Computed values

Calculations on one impact of a neutral 50 eV Ar atom on adsorbate-free monoclinic HfO2(-111) (polar angle 75° from the surface normal, flight line 1.67 Å from Hf 0.9 Å down from the top and 1.94 Å from O 0.4 Å down from the top, slab temperature 0 K, depth = distance below the highest host atom, negative if above) with r2SCAN molecular dynamics (remark: one trajectory, not a mean) yield a kinetic energy of the projectile (at 25.9 fs) of 49.99 eV, a kinetic energy of the projectile (at 30.1 fs) of 50.05 eV, a kinetic energy of the projectile (at 55.3 fs) of 48.00 eV, a kinetic energy of the projectile (at 61.4 fs) of 43.81 eV, a kinetic energy of the projectile (at 77.2 fs) of 46.49 eV and a kinetic energy of the projectile (at 107.4 fs) of 47.19 eV.
With DFT (r2SCAN), we obtain for diffusion of the pair of substitutional S and a vacancy on Si sites along the Σ5 (310)[001] symmetric tilt grain boundary in fluorite NiSi2 (remark: not checked against measurements; a lower path may exist) a migration barrier (along [001]) of 1.71 eV, a migration barrier (along [1-30]) of 2.25 eV, a migration barrier in the easiest direction minus the bulk's of 0.15 eV and a migration barrier in the easiest direction minus the bulk's, plus the segregation energy of -0.88 eV.